Q: What does PBEsol give for wurtzite ZnO:Al with 4.17% cation-site substitution and 2.08% of cation sites vacant for charge compensation (stress-free, one quasi-random Zn45Al2O48 cell, lowest unconstrained path found for polarization reversal in 48 formula units) (remark: not checked against measurements)?
A: The energy barrier for polarization reversal is 46.3 meV per formula unit.

Q: What does optB88-vdW//rev-vdW-DF2 give for bond scission in HCOOH* to give HCO* and OH* on Mo(110) with a pre-existing (CH3)3CN adlayer of density 2.9 nm⁻² (1.75 nm² cell) (remark: the same calculation in rev-vdW-DF2 missed its lab check on clean surfaces' barriers)?
A: The activation barrier relative to the adsorbed reactant is 0.28 eV and the reverse activation barrier from the separately adsorbed products is 1.79 eV.

Q: What does r²SCAN+rVV10 give for perovskite SrZrO3 with 2 Nd for Sr and 1 Sr vacancy in 8 formula units (lowest arrangement found, stress-free, space group Pm, pseudocubic axes a ≤ b ≤ c) (remark: not checked against measurements; includes local shifts around the defects)?
A: The mean Zr polar displacement along the a axis is 0.028 Å, the mean Zr polar displacement ⟨u_b⟩ is 0.000 Å, the average polar shift of Zr in the c direction is 0.033 Å and the P_ion (formal charges) is 9.9 μC cm⁻².

Task: estimate the r2SCAN result for the Y(Hf)–Al(Hf) complex in m-HfO2 (charge -2) (remark: such values missed their lab check, which had only other elements).
Answer: initial-state chemical shift of the hafnium 4f binding energy for one atom 2.8 Å from the centre of the defect, referenced to the perfect lattice -0.71 eV and initial-state chemical shift of the hafnium 4f binding energy for one atom 3.0 Å from the centre of the defect, referenced to the perfect lattice -0.46 eV

Task: estimate the HSE06 result for a Hf atom (bonded to 6 O at 2.02 to 2.23 Å; 3.3 Å from the defect's centre; 0.6 Å into the amorphous HfO2 from the interface) at an O vacancy with added N (charge +5; 1.6 Å into the amorphous In2O3 from the interface) in a stack of amorphous HfO2 on an amorphous In2O3 substrate (remark: one small model of the interface; includes a wider rearrangement of the stack; atoms move off their sites).
Answer: ground-state Hf partial charge from intrinsic atomic orbitals 1.61 e

Q: What does r²SCAN+rVV10 give for the ligand transfer F* + CH3OH → OCH3* + HF, which hands OCH3 to a top Ga atom (originally bonded to 3 F and 2 O) on fluorinated β-Ga2O3(010), with 11.6 F per nm² (1.37 nm² cell) (remark: not checked against measurements; the surface is metastable, as it has a lower form)?
A: The adsorption energy of the unreacted molecule (negative = exothermic) is -1.84 eV, the net reaction energy including product desorption, relative to the separated reactants is -0.18 eV, the reaction energy before product desorption, relative to the separated reactants is -1.46 eV and the E_des of the gaseous product is 1.28 eV.

Q: What does r²SCAN+rVV10 give for Re on Zn's site in MgZnSe2 in P-4m2 (an ordered alloy)?
A: The d_min(Re–Se), q = +1 is 2.43 Å, the Δr(Re) from the lattice site, q = +1 is 0.01 Å, the d_min(Re–Se), q = 0 is 2.44 Å, the Δr(Re) from the lattice site, q = 0 is 0.10 Å, the d_min(Re–Se), q = -1 is 2.52 Å and the Δr(Re) from the lattice site, q = -1 is 0.68 Å.

Task: estimate the r2SCAN result for vacancy-mediated Ir diffusion in NiSi in Pnma (on Ni's site, paired with a vacancy of Ni, axes b < a < c, rich limits set by the pure elements or spontaneous vacancies, ignoring other compounds) (remark: this method missed its lab check; diffusion in real samples may be far faster).
Answer: Q with thermal equilibrium vacancies (Ni-rich limit) 4.99 eV and Q with thermal equilibrium vacancies (Si-rich limit) 4.04 eV

Q: What does rev-vdW-DF2 give for the surface step Hf(CH3)* + H* → Hf* + CH4* on the Hf/N-terminated HfN(100) surface (remark: this method missed its lab check; the saddle is only one stage's, and another may be higher; a lower minimum lies just before the saddle; DFT didn't follow the whole path)?
A: The E_TS − E_IS, with the reactants adsorbed separately as the initial state is 1.17 eV.

Task: estimate the rev-vdW-DF2//r²SCAN+rVV10 result for the reaction BCl3 → BCl2* + Cl* (dissociative adsorption) on bare wurtzite ZnO(10-10) (1.34 nm² cell) (remark: r2SCAN+rVV10 missed its lab check on barriers).
Answer: E_act (adsorbed reactants → TS) 0.04 eV, saddle-point energy relative to the reactant asymptote -2.28 eV and ΔE‡_rev 0.39 eV

Q: What does r²SCAN+rVV10 give for the reaction Zr(CH3COO)3* + F* + CH3COOH(g) → Zr(CH3COO)4* + HF(g) at a top Zr atom (originally bonded to 6 F; already out on the surface, 6.4 Å from its lattice site) on fluorinated monoclinic ZrO2(-111), with 18.0 F per nm² (in a rebuilt form of the surface, 1.33 nm² cell) (remark: not checked against measurements; includes a rearrangement of the surface; the surface has many rebuilt forms, and lower ones may exist; the surface is metastable, as it has a lower form)?
A: The ΔE_uptake of the ligand is 0.10 eV.

Q: What does rev-vdW-DF2 give for Rh(cycloocta-1,5-diene)(C5H5)_ads → Rh(cyclo[CH2CH2CHCHCH2CHCHCH])(C5H5)_ads + H_ads on the (211) facet of rhodium (cod: 1,5-cyclooctadiene) (remark: this method missed its lab check; an adsorbate's ring lies on the surface, and has nearly left its metal)?
A: The activation barrier relative to the adsorbed reactant is 0.43 eV.

Q: What does r²SCAN+rVV10 give for the 4H-SiC(0001) surface with every top-layer Si capped by one H, after 9.2 H per nm² are exchanged for Br (0.98 nm² cell) (remark: a rebuilt layer, which a real surface needn't reach; on the hexagonally stacked one of this polytype's two terraces; this method missed its lab check on level shifts)?
A: The energy of the highest occupied electronic state in the slab's upper half, with the vacuum level at zero is -5.27 eV and the E_CBM − E_vac for the slab's top half is -4.02 eV.

Task: estimate the r²SCAN+rVV10 result for the band of the rock of CH2 bonded to two C (mixed with the skeletal bend at Ir bonded to four C and two O; Ir-C stretch of CH bonded to two C and Ir; the 5th highest in wavenumber of 5 such; one mode per cell) at the reacting site after the step O-H* + Ir(EtCp)(cod) → O-Ir(cod)* + EtCpH (cod = 1,5-cyclooctadiene) on α-cristobalite SiO2(101) surface with 4.9 single silanol groups per nm² (1.6 nm² cell) (remark: not checked against measurements; the product may have lower forms; less sure, as it couples to atoms that were held).
Answer: integrated IR absorption intensity per cell, polarised along the surface normal 0.2 km/mol

Q: What does LAK on r²SCAN geometries give for an O atom (bonded to 2 In and 1 Ga; 3.05 Å from the defect) at an O vacancy (charge 0; the missing O was bonded to 2 In, 1 Ga and 1 Zn; nearest metals In at 1.8 Å, Zn at 1.9 Å, In at 2.3 Å, Zn at 3.2 Å and Ga at 3.2 Å) in amorphous In-Ga-Zn-O (In:Ga:Zn = 1:3:2) (remark: such values missed their lab check; a learned potential made the glass; includes a lasting rearrangement of the glass)?
A: The ¹⁷O C_Q is 5.16 MHz.

Q: What does B2GP-PLYP-D3(BJ)//ωB97X-D3(BJ) give for gaseous LaCl3(CO) (name: carbonyltrichlorolanthanum) (remark: not checked against measurements)?
A: The vertical ionization energy is 10.83 eV, the adiabatic ionization energy is 9.99 eV, the VEA is 0.58 eV, the EA (adiabatic) is 1.76 eV and the vertical photodetachment energy of the anion is 2.46 eV.

Q: What does PBEsol give for HfO2 in the orthorhombic Pbcn structure with 3.12% Sr and 3.12% Mo substitution on the cation sublattice (stress-free, one quasi-random Hf30SrMoO64 cell) (remark: not checked against measurements)?
A: The relative energy with respect to the ferroelectric Pca2_1 phase is 45.2 meV per formula unit.

Task: estimate the r²SCAN ΔSCF on r²SCAN+rVV10 geometries result for an N atom (bonded to 2 C and Hf, and to Ru of the surface; one of 3 alike) of intact adsorbed Hf(NEt2)4 on clean Ru(0001) surface (coverage 0.63 per nm²) (remark: its lab check passed, but had no case like this).
Answer: E_B(N 1s) (E_F = 0, calibrated to one experimental line) 398.51 eV

Q: What does optB86b-vdW on r²SCAN geometries give for Au migration by the interstitial mechanism in HfC in Fm-3m (remark: not checked against measurements)?
A: The E_m (3D) is 3.20 eV, the dissolution energy of Au at the rate-limiting saddle point (reference: bulk gold) is 11.02 eV, the energy of the true interstitial relative to the lowest-energy configuration, in which it occupies a host site is 2.49 eV and the diffusion barrier between interstitial sites, excluding paths that rest on a host atom's site is 0.71 eV.

Task: estimate the DD-PBE0 on HSE06 geometries result for the S(Ge)–Bi(Ge) complex in diamond-cubic Ge (at the measured lattice, charge 0, spin 1/2, about Cs symmetry, nucleus: Ge with 3 Ge at 2.43 to 2.45 Å and 1 Bi at 2.72 Å, 6.18 Å from the atom with the most spin) (remark: this charge is never the stable one; sensitive to the k-mesh; rough, as it's sensitive to the k-mesh; the isotropic part lacks core polarization).
Answer: isotropic component of the germanium-73 hyperfine tensor -29.1 MHz and ⁷³Ge axial hyperfine parameter b (defined by A∥ = a + 2b) -0.77 MHz

Task: estimate the ωB97M-V/SMD//B3LYP-D4 result for the aqueous cleavage of the Al-O bond of [AlF2(H2O)3-OH2]⁺ by water (3 further explicit waters, in pure water, water exchange) (remark: this method missed its lab check; ωB97M-V's barriers on metals are below measured ones).
Answer: contribution of the gas-phase electronic energy to Δ‡G at T = 25 °C 98.0 kJ mol⁻¹, continuum solvation contribution to the Gibbs energy of activation at 25 °C -56.3 kJ mol⁻¹, zero-point correction to the Gibbs free energy barrier at 25 °C -2.5 kJ mol⁻¹, thermal contribution to the activation enthalpy (excluding zero-point energy) at 25 °C -0.2 kJ mol⁻¹ and −TΔS‡ at 25 °C -0.9 kJ mol⁻¹

Task: estimate the PBEsol result for the band of the antisymmetric N-H stretch of NH2 bonded to Si (the higher in wavenumber of 2 such; one mode per cell) at the reacting site before the step N-H* + HfCl4 → N-HfCl3* + HCl on amorphous Si3N4 with 4.3 NH2 and 4.3 NH per nm² (1.2 nm² cell) (remark: not checked against measurements; one small patch, and a learned potential made the glass).
Answer: integrated IR absorption intensity per cell, polarised along the surface normal 3.4 km/mol

Q: What does r2SCAN give for hydrogen interstitial defect in amorphous In-W-Zn oxide of metal composition In:W:Zn = 3:1:2 (155-atom sample no. 1, Fermi level at the conduction band minimum, against ½H2) (remark: a learned potential made the glass; not checked against measurements; includes a lasting rearrangement of the glass)?
A: The defect formation energy at the lowest-energy site (q = -1, OH beside two trapped electrons) is -0.28 eV.

Task: estimate the ωB97M-V with measured sublimation enthalpies and rev-vdW-DF2's formation energy of the solid result for the reaction of gaseous TiCl4 with 12 SiH2I2(g) to give solid TiSi2, 6 SiI4(g), 4 SiH3Cl(g) and 6 H2(g) (remark: this method missed its lab check).
Answer: enthalpy of reaction at 298 K -1.02 eV